Computed values

formula  space group  case  functional  remark  energy cost of the most favourable interchange of two atoms of different species [eV]
VNi15Al4  P4/m  elements: metals  r2SCAN  -  0.20
AgCrSe2  R3m  -  r2SCAN  -  2.03
CaSb2Te4  R-3m  -  r2SCAN  -  -0.05
Sc2SiTe  P6_3/mmc  elements: metals  r2SCAN  -  0.99
Sc3InO  Pm-3m  -  r2SCAN+rVV10  -  3.91
ScAsO4  P2/c  elements: metals  HSE06  -  1.99
SrAg  P6_3/mmc  -  r2SCAN+rVV10  another defect is cheaper  2.08
K4ZnAs2  R-3m  -  r2SCAN  -  1.63